BaFe2PSb in I4mm | GGA-PBEsol | mass per unit volume: 6.689 g/cc | average distance from each atom to its closest neighbor: 2.468 Å | lattice parameter a: 3.911 Å | unit cell dimension c: 13.04 Å | mean distance between the antimony site and the 4 closest atoms: 2.474 Å
TiTaCo₈Cu₂ in R3m, #160, uniaxial strain ∥ [0001]: -1% | GGA-PBEsol | average DOS within approximately ±0.4 eV of the Fermi level: 1.248 states/eV per atom | spin polarisation in the vicinity of the Fermi level: -47.42 % | maximum site-projected spin moment: 1.006 μB | strain-induced change in total energy: 0.995 meV atom⁻¹ | uniaxial stress σ (positive in tension): -2.750 GPa
SrPbHf2O6 in P4/mmm, on the lattice of SrPbTi2O6 | r²SCAN (remark: doubtful) | harmonic average of the effective mass of holes over crystal directions: 0.702 m₀
MgCd3S2Se2 in Amm2 | DFT-LDA | average electron effective mass: 0.12 m₀
KLaO2 in R-3m, +3.6% biaxial strain in the (10-10) plane, other dimensions held | GGA-PBE | average electron effective mass: 0.48 m₀
Pb₃Hf₂S₇ in I4/mmm, #139 | GGA-PBEsol | mass per unit volume: 6.901 g/cc | average distance from each atom to its closest neighbor: 2.589 Å | lattice parameter a: 4.901 Å | unit cell dimension c: 24.11 Å | mean distance between the hafnium site and the 6 closest atoms: 2.465 Å
zincblende Si₀.₅Ge₀.₅ | rev-vdW-DF2 | harmonic average of the effective mass of holes over crystal directions: 0.133 m₀
Tl₃AsSe₂S in Cm, #8, +1.6% [001] uniaxial strain, lateral dimensions fixed | GGA-PBEsol | calculated minimum vertical band gap: 0.962 eV